Simulation summary

non-crystalline In-Zn oxide of metal composition In:Zn = 2:1, O atom (neighbours In at 2.11 Å (which has 6 O), In at 2.20 Å (6 O), In at 2.22 Å (6 O), In at 2.58 Å (4 O); 2.79 Å from the defect) at an O vacancy holding one H (charge +1; as H on metal; the missing O was bonded to 3 In; nearest metals In at 2.0 Å, In at 2.1 Å, In at 2.8 Å, In at 3.3 Å and In at 3.7 Å) / r2SCAN ΔSCF (remark: not checked against measurements; a learned potential made the glass; without the cell's charged background, about 0.2 eV higher per unit of positive charge) / EB(O 1s) − ⟨EB(O 1s, defect-free film)⟩ 0.02 eV
a-In–Ga–Zn–O with cation ratio In:Ga:Zn = 5:1:3, O atom (neighbours Zn at 1.97 Å (which has 4 O), In at 2.13 Å (5 O), In at 2.22 Å (4 O), In at 2.35 Å (6 O); 2.66 Å from the defect) at an O vacancy (charge 0; the missing O was bonded to 3 In and 1 Ga; nearest metals In at 2.0 Å, In at 2.1 Å, In at 2.3 Å, Ga at 2.6 Å and In at 3.5 Å) / HSE06 ΔSCF on r2SCAN geometries (remark: not checked against measurements; a learned potential made the glass; it may ionize in a larger cell) / EB(O 1s) − ⟨EB(O 1s, defect-free film)⟩ -0.15 eV
nitrided SiO2/4H-SiC(11-20), O atom (bonded to 2 Si at 1.62 to 1.63 Å with an angle of 125°; 6.1 Å into the amorphous SiO2 from the interface) in a stack / PBEsol ΔSCF on HSE06 geometries (remark: atoms' shifts narrowly missed their lab check; one small model of the interface) / core-level shift (CLS) of O 1s from its mean binding energy at interior sites of the amorphous SiO2 -0.14 eV / O 1s BE shift due to initial-state effects, relative to the average BE inside the a-SiO2 layer -0.14 eV / O 1s final-state shift vs. the mean BE inside the a-SiO2 layer 0.00 eV
CH3-functionalized α-cristobalite SiO2(101) with 4.9 Si–CH3 sites/nm², O atom (bonded to C and Si of the surface) of reacted atomic O (turned into CH3O (with CH3 from the slab, on Si)), adsorption density 0.61 nm⁻² / HSE06 ΔSCF on r2SCAN+rVV10 geometries (remark: not checked against measurements; other products may be lower) / ΔEB(O 1s) relative to O bound to 2 H in H2O(g) -2.64 eV
a-InGaZnO4, O atom (neighbours Zn at 1.98 Å (which has 4 O), In at 2.08 Å (5 O), In at 2.13 Å (4 O), Ga at 2.32 Å (4 O); 2.23 Å from the defect) at an O vacancy (charge 0; the missing O was bonded to 1 In, 2 Ga and 1 Zn; nearest metals Ga at 1.5 Å, Ga at 1.7 Å, Zn at 2.2 Å, In at 2.4 Å and Ga at 3.5 Å) / r2SCAN ΔSCF (remark: not checked against measurements; a learned potential made the glass) / EB(O 1s) − ⟨EB(O 1s, defect-free film)⟩ 0.10 eV
amorphous HfO2 between TiN(001) electrodes with 5.2 more O per nm², O atom (bonded to 1 Ti at 1.80 Å and 2 Hf at 2.08 to 2.21 Å; bonded to the added Ti; 3.9 Å into the amorphous HfO2 from the electrode's outer plane) at Ti on Hf's site (2.6 Å into the amorphous HfO2 from the electrode's outer plane) in a stack / LAK ΔSCF on r2SCAN geometries (remark: atoms' shifts narrowly missed their lab check; one small model of the interface; the stack has a lower, rebuilt form; the shift's zero is unsure by a few tenths of an eV) / shift in the oxygen 1s core-electron binding energy from its mean between 3 and 5.5 Å from the metal in defect-free amorphous HfO2 -0.38 eV
amorphous SiO2 on β-Ga2O3(010), O atom (bonded to 1 Si at 1.59 Å and 1 Ga at 1.76 Å with an angle of 131°; 1.1 Å into the amorphous SiO2 from the interface) in a stack / r2SCAN ΔSCF on HSE06 geometries (remark: atoms' shifts narrowly missed their lab check; one small model of the interface; includes this model's interface dipole) / O 1s core-level shift relative to the mean binding energy inside the β-Ga2O3 0.08 eV
non-crystalline In-Zn oxide of metal composition In:Zn = 1:3, O atom (of a hydroxyl; neighbours Zn at 1.98 Å (which has 4 O), Zn at 2.05 Å (4 O), Zn at 2.21 Å (4 O); H at 0.969 Å; 0.97 Å from the defect) at interstitial H (charge +1; as a hydroxyl; nearest metals Zn at 2.4 Å, Zn at 2.4 Å, Zn at 2.5 Å, Zn at 2.9 Å and Zn at 2.9 Å) / r2SCAN ΔSCF (remark: a learned potential made the glass; without the cell's charged background, about 0.2 eV higher per unit of positive charge) / EB(O 1s) − ⟨EB(O 1s, defect-free film)⟩ 2.08 eV
alpha-Al2O3 in R-3c, Ta on Al's site, charge +2, atom: O with 3 Al at 1.89 to 2.08 Å and 1 Ta at 1.91 Å, 1.9 Å from the defect / PBEsol ΔSCF on r2SCAN geometries (remark: such values missed their lab check) / O 1s core-level shift (CLS) referenced to the ideal bulk crystal 1.48 eV
Ga-terminated GaAs(001) capped with HfO2, O atom (bonded to 3 Hf at 2.02 to 2.52 Å; 1.5 Å into the amorphous HfO2 from the interface) in a stack / r2SCAN ΔSCF on HSE06 geometries (remark: atoms' shifts narrowly missed their lab check; one small model of the interface) / core-level shift (CLS) of O 1s from its mean binding energy at interior sites of the amorphous HfO2 -0.26 eV
a-In–Ga–Zn–O with cation ratio In:Ga:Zn = 10:1:1, O atom (neighbours In at 2.11 Å (which has 5 O), In at 2.19 Å (6 O), In at 2.24 Å (5 O), In at 2.33 Å (6 O)), defect-free quenched configuration #1 / HSE06 ΔSCF on r2SCAN geometries (remark: not checked against measurements; a learned potential made the glass) / EB(O 1s) − ⟨EB(O 1s, defect-free film)⟩ 0.02 eV
HfO2/SiO2 (IL)/Si(110), O atom (bonded to 1 Si at 1.61 Å and 1 Hf at 1.96 Å with an angle of 133°; 0.8 Å into the amorphous SiO2 from the SiO2/HfO2 interface nearest the channel's lower face) in a stack / r2SCAN ΔSCF on HSE06 geometries (remark: atoms' shifts narrowly missed their lab check; one small model of the interface) / O 1s binding energy shift with respect to the average peak position within the amorphous SiO2 on the upper surface of the channel -1.27 eV